Compound	System	Theory	Remark	¹⁷O quadrupole coupling constant (C_Q) [MHz]
amorphous InGaZnO4 (cooled at 3 K/ps)	O atom (bonded to 1 In, 1 Ga and 1 Zn at 1.83 to 2.10 Å), defect-free, quenched sample 7	HSE06 on r2SCAN geometries	such values missed their lab check; a learned potential made the glass	5.08